Calculated properties

Cd5ZnS5Se (P2), +3% uniaxial strain along [001], other dimensions held
functional: DFT-r2SCAN
effective mass of electrons: 0.14 m0

GeSi4C5 (I-4)
functional: DFT-PBEsol
remark: doubtful
effective mass of electrons: 0.30 m0

PbCdS2 (P3m1), at 0.5 GPa
functional: WC
effective mass of electrons: 0.40 m0

NaBe2BO3F2 (R32)
functional: revPBE+D3(BJ)
effective mass of electrons: 0.62 m0